## SiB6 (space group Pm-3m)
r²SCAN+D3 results
remark: D3 may have made this false
computed energy gap: 0.1 eV
experiment: SiB6 (Pnnm): band gap 0.5 eV (approximate)

## L12 FeNi3 (space group Pm-3m)
HSE06+D3 results
C33: 280 GPa
C44: 163 GPa
C66: 163 GPa
experiment: C44 124 GPa (298 K)

## diopside (calcium magnesium metasilicate) (space group C2/c)
r²SCAN results
ΔEf: -3.2 eV per atom
experiment: formation enthalpy -3202.4 kJ/mol (298 K)

## ilmenite cobalt titanate
PBE0 results
computed energy gap: 4.5 eV
experiment: band gap 2.25 eV

## CaSnO3 (space group Pnma)
HSE06 results
computed Eg^dir: 4.32 eV

## pyrite-type ruthenium disulfide (space group Pa-3)
PBE+D3 results
unit-cell parameter a: 5.597 Å
experiment: a = 5.58 Å (pyrite)

## Tl2Ba2CaCu2O8 (Tl-2212) (space group I4/mmm)
r²SCAN0 results
computed Eg^dir: 2.67 eV

## karrooite (MgTi2O5) (space group Cmcm)
r²SCAN results
cohesive energy (Ec): 6.43 eV per atom

## Th3P4-type zirconium(IV) nitride
revTPSS results
unit-cell parameter a: 6.747 Å
experiment: a = 6.74 Å (cubic (c-Zr3N4))

## rock-salt lanthanum phosphide
PBE results
computed energy gap: 0.0 eV

## CaWO4 (space group I41/a)
HSE06+D3 results
unit-cell parameter a: 5.201 Å
unit cell dimension c: 11.228 Å
experiment: a = 5.25, c = 11.39 Å (scheelite)

## Co2Sc (space group Fd-3m)
BLYP results
spin magnetic moment of Sc: 0.22 Bohr magnetons
spin magnetic moment of Co: 1.07 Bohr magnetons